Simulation summary

Within r2SCAN+rVV10, the (001) surface of ZrNCl [P4/nmm] is found to have an ionization energy (IE) calculated with a semilocal XC functional of 7.72 eV and an electron affinity E_ea calculated with a semilocal XC functional of 5.64 eV. PrPt4B [P6/mmm] was studied in r2SCAN, where its density equals 15.56 g/cm^3, its energy above the convex hull of competing phases equals 5 meV atom⁻¹ and its N(E_F) equals 0.30 per eV per atom. Within HSE06 defect energies with mass action, 10^20.3 cm⁻³ Nb-doped WS2 from growth at 1100 °C and anion share 0.85 (remark: in holes, at the solubility limit) is found to have a log10 of the doping limit in cm⁻³ of 20.69. Within r2SCAN, CaAlSi [P6_3/mmc] is found to have a density of 2.36 g/cm^3, an energy above the convex hull of competing phases of 18 meV atom⁻¹, an E_coh of 3.88 eV/atom and a N(E_F) of 0.34 per eV per atom.